Calculated properties

| Crystal | Space group | Theory | Result |
|---|---|---|---|
| tetragonal SnNiPd | P4₂/mmc | PET-OMat-S (machine-learned potential) | elastic stiffness c44 47.79 GPa; Poisson's ratio from the Hill-averaged bulk and shear moduli 0.387; longitudinal wave velocity of the polycrystalline aggregate 4.150 km s⁻¹; shear sound speed (polycrystalline) 1.784 km s⁻¹; Debye temperature derived from elastic moduli 230.6 K |
| trigonal lithium silicofluoride | P3̄1m | SevenNet-0+D3(BJ) (machine-learned potential) | elastic stiffness c44 50.10 GPa; Poisson's ratio from the Hill-averaged bulk and shear moduli 0.202; longitudinal wave velocity of the polycrystalline aggregate 6.444 km s⁻¹; shear sound speed (polycrystalline) 3.937 km s⁻¹; Debye temperature derived from elastic moduli 620.7 K |
| trigonal SnZrHfSe₆ | P312 | PET-OMat-S+D3(BJ) (machine-learned potential) | elastic stiffness c44 14.28 GPa; Poisson's ratio from the Hill-averaged bulk and shear moduli 0.261 |
| rhombohedral ZnB₂SiO₆ | R3̄ | MACE-MPA-0 (machine-learned potential) | elastic stiffness c44 40.79 GPa; Poisson's ratio from the Hill-averaged bulk and shear moduli 0.300; longitudinal wave velocity of the polycrystalline aggregate 8.405 km s⁻¹; shear sound speed (polycrystalline) 4.496 km s⁻¹; Debye temperature derived from elastic moduli 730.1 K |
| tetragonal NiRhLa₂B₂N₂ | P4̄m2 | SevenNet-0 (machine-learned potential) | elastic stiffness c44 33.88 GPa; Poisson's ratio from the Hill-averaged bulk and shear moduli 0.384; longitudinal wave velocity of the polycrystalline aggregate 5.407 km s⁻¹; shear sound speed (polycrystalline) 2.351 km s⁻¹; Debye temperature derived from elastic moduli 331.5 K |
| hexagonal Ag₂Ba₂AsSb | P6̄m2 | PBEsol | elastic stiffness c44 27.49 GPa; Poisson's ratio from the Hill-averaged bulk and shear moduli 0.246; longitudinal wave velocity of the polycrystalline aggregate 3.627 km s⁻¹; shear sound speed (polycrystalline) 2.104 km s⁻¹; Debye temperature derived from elastic moduli 227.4 K |
| rhombohedral In₂BaP₂ | R3̄m | PBEsol | elastic stiffness c44 32.45 GPa; Poisson's ratio from the Hill-averaged bulk and shear moduli 0.245; longitudinal wave velocity of the polycrystalline aggregate 4.295 km s⁻¹; shear sound speed (polycrystalline) 2.495 km s⁻¹; Debye temperature derived from elastic moduli 273.9 K |
| rhombohedral IrRbSe₂ | R3m | PET-OMat-S (machine-learned potential) | elastic stiffness c44 22.61 GPa; Poisson's ratio from the Hill-averaged bulk and shear moduli 0.266; longitudinal wave velocity of the polycrystalline aggregate 3.579 km s⁻¹; shear sound speed (polycrystalline) 2.022 km s⁻¹; Debye temperature derived from elastic moduli 229.3 K |